Q: What does GGA-PBE give for osmium monosilicide (Pm$\bar{3}$m, #221)?
A: The bulk modulus B is 290 GPa.

Q: What does r2SCAN+U give for cobalt oxyhydroxide (Cm, #8)?
A: The bulk modulus B is 192 GPa.

Q: What does r2SCAN meta-GGA give for BaSn2P2 (P63/mmc) (no spin)?
A: The bulk modulus B is 45 GPa.

Q: What does r2SCAN meta-GGA give for Cu$_{2}$IrRhZn$_{4}$ (P4/mmm, #123)?
A: The bulk modulus B is 173 GPa.

Q: What does r2SCAN+rVV10 give for Li$_{2}$MnO$_{6}$Te (P$\bar{3}$1c, #163)?
A: The bulk modulus B is 100 GPa.

Task: estimate the r2SCAN meta-GGA result for GdH$_{4}$Rh$_{3}$ (Pm$\bar{3}$n, #223).
Answer: bulk modulus B 165 GPa

Task: estimate the r2SCAN meta-GGA result for B$_{6}$C$_{5}$W$_{8}$ (R$\bar{3}$m, #166).
Answer: bulk modulus B 367 GPa

Q: What does GGA-PBE give for GdNaO$_{2}$ (R$\bar{3}$m, #166)?
A: The bulk modulus B is 77 GPa.

Q: What does GGA-PBE give for GaPdY (Pnma, #62)?
A: The bulk modulus B is 95 GPa.

Q: What does r2SCAN+rVV10 give for kusachiite (copper bismuth oxide)?
A: The bulk modulus B is 68 GPa.

Q: What does GGA-PBE give for HoCo2Si2 (I4/mmm)?
A: The bulk modulus B is 151 GPa.

Q: What does r2SCAN meta-GGA give for FeNi$_{2}$Zn (I4/mmm, #139)?
A: The bulk modulus B is 182 GPa.